Compound; Space group; System; Functional; Remark; Calculated electronic band gap [eV]; measured
ordered K0.5Na0.5LiSe; P4mm, no. 99; -; HSE06; -; 3.1; -
scandium indium yttrium nitride Sc3In3YN7; R3m, no. 160; -; mBEEF; -; 1.9; -
intermetallic Mg3Hf4Zr2; P-1, no. 2; 1 GPa; r²SCAN; -; 0.0; -
ordered ZrSiTe0.5Se0.5; P4mm, no. 99; (110) in-plane biaxial strain of +2%, no out-of-plane cell relaxation; mBEEF; doubtful: it relaxed to a cell whose proportions differ from the given one's by over 8%; 0.0; -
tetragonal WO3; P4/ncc, no. 130; -; HSE06; -; 2.0; WO3 (phase not stated): band gap 2.8 eV (orthorhombic)
tin sulfide SnS2; I-42d, no. 122; -; DD-RSH-CAM; -; 3.5; SnS2 (2H): band gap 2.18 eV
potassium rubidium cadmium arsenide K3RbCdAs2; R3m, no. 160; -; HSE06; -; 1.2; -
tin beryllium selenide SnBeSe2; P6_3mc, no. 186; -; r²SCAN; -; 0.2; -
Ga2AsBi; R3m, no. 160; -; HSE12; -; 0.0; -
ordered Hf0.5Ti1.5TaN3; P-6m2, no. 187; -; HISS; -; 0.0; -
ordered W0.5Mo0.5Te1.5Se0.5; Cm, no. 8; -; DD-r²SCANH; -; 0.9; -
Cu3PS4; Pmn2_1, no. 31; -; B3PW91; -; 2.6; -